V4MoW3 (space group Fmmm) / HSEsol / computed Eg: 0.00 eV
Mo3S5Se (space group No. 156) / HSE06+D3(BJ) (remark: doubtful) / electron effective mass: 0.58 m0
LaPtC2 (space group Amm2) / DFT-LDA (remark: doubtful: it includes the strain energy of another functional's geometry) / E_f: -0.27 eV atom⁻¹
Ta2CN (space group P3m1) / RPA@r2SCAN / E_f: -0.35 eV atom⁻¹